r2SCAN gives Li₃MgZn₄ in I4̄2d a ρ of 4.32 g/cc, a cohesion energy of 1.74 eV/atom and a density of states at the Fermi level of 0.27 per eV per atom.
r2SCAN predicts that Np₂Co₃Si in P6₃/mmc has an E_f of -0.3 eV/atom.
HSE06 predicts that natisite-type Li₂TiSiO₅ has a computed bandgap of 5.3 eV.
r2SCAN+U+rVV10 gives CoO₂ in Pnnm a ρ of 6.08 g/cc and a density of states at the Fermi level of 0.018 per eV per atom.
r2SCAN predicts that elpasolite Cs₂KCuF₆ has a shear modulus of 20 GPa and a modulus of elasticity in tension of 52 GPa.
HSE06 predicts that PbFCl-type LaSeF has an E_f of -3.2 eV/atom.
PBE gives MnFe₂P₆ in P2/m an E_f of -0.5 eV/atom.
r2SCAN+rVV10 predicts that SrCrC3I4 in C2/m has an E_f of -0.8 eV/atom.
r2SCAN+U gives Ba₂MnTcO₆ in R3̄m a computed Eg (direct) of 0.95 eV.
HSE06+D3 predicts that IrTaTe₄ in C2/m has a magnetic moment per atom of 0.0 μB per atom.
r2SCAN+U predicts that Li₅Ni₂F₁₂ in C2 has an average volume per atom of 9 Å3/atom.
PBEsol predicts that Co₃Si in P6₃/mmc has an E_f of -0.3 eV/atom.
rev-vdW-DF2 gives Te2Br6 in C2/m a magnetic moment per atom of 0.0 μB per atom.
r2SCAN gives ScRhS₃ in P1̄ a ρ of 4.21 g/cc and a cohesion energy of 5.02 eV/atom.
r2SCAN+U predicts that Sr₅Co₂Fe₂O₁₁ in Aea2 has an average volume per atom of 13 Å3/atom.
r2SCANh gives ZnInSnN₃ in Cm a computed bandgap of 0.6 eV.